First-principles data

Crystal & Space group & Case & Theory & Remark & Result \\
\hline
adsorbed molybdenum atom on the (321) facet of bcc molybdenum & - & supercell enlarged to 144 sites, unreconstructed & RPBE & the same calculation in r2SCAN missed its lab check & hopping barrier along [-111] 0.67 eV; hopping barrier across [-111] 1.56 eV \\
removal of one oxygen atom from an isolated OsO3 molecule to leave OsO2 & - & - & CCSD(T)//ωB97X-D3(BJ) & not checked against measurements; some of this molecule's thresholds have a large triples correction & bond dissociation energy at 0 K 6.21 eV \\
polar orthorhombic (Pca21) ZrO2 with C on 3.12% of the cation sites & - & stress-free, one quasi-random Zr31CO64 cell & hybrid DFT (HSE06) & - & one third of the trace of the static dielectric tensor at fixed strain 24.0; ε11^S (static, a = long axis) 20.7; static dielectric constant along b at fixed strain 24.8; static k value along the polar c axis at fixed strain 26.6 \\
HZO (HfZrO4) & No. 7 & complex formed by a vacant Zr site and a F substitutional on O, polar orthorhombic phase, Hf and Zr in alternate (001) planes, charge -1, on the O site with 2 Hf at 2.04 to 2.13 Å and 1 Zr at 2.17 Å, atom: Hf with 6 O at 2.05 to 2.24 Å and 1 F at 2.13 Å, 2.1 Å from the defect & HSE06 ΔSCF on r2SCAN geometries & such values missed their lab check, which had only other elements; the frozen core may make Hf's shifts 10 to 20% too large & ΔEB(Hf 4f) relative to the perfect crystal -0.11 eV \\
HCOO/Ni(111) & - & - & rev-vdW-DF2 & - & shortest O-Ni distance (adsorbate O, surface Ni) 1.94 Å; intramolecular O–C bond length of the adsorbed species 1.27 Å; intramolecular C–H bond length of the adsorbed species 1.11 Å \\
inward diffusion of N at the Al-terminated Al3Ta(110) surface & - & 1.4 N atoms/nm², from its most stable site on the surface to that up to 2.15 Å deep & r2SCAN+rVV10 on rescaled rev-vdW-DF2 geometries & not checked against measurements; a lower route may have been missed & overall activation barrier Ea (not ZPE-corrected) 1.94 eV \\
methylated amorphous SiO2 (a model of SiOCH), with 2.8 Si-CH3 and 1.4 OH per nm² & - & MoO2Cl2 adsorbed on a full inhibitor layer of (dimethylamino)trimethylsilane (bound by SiMe3(NMe2) + H* → SiC3H9* + C2H7N; 0.7 per nm²), 1.45 nm² cell & rev-vdW-DF2//r2SCAN+rVV10 & not checked against measurements; one patch of a glass that a learned potential made; the slab may have a lower form & molecular ΔE_ads (negative for binding) -0.42 eV \\
gaseous SnF4(PH3) & - & name: tetrafluoro(phosphine)tin & ωB97M-V without VV10//ωB97X-D3(BJ) & not checked against measurements & isotropic static electronic polarizability 9.32 Å^3 \\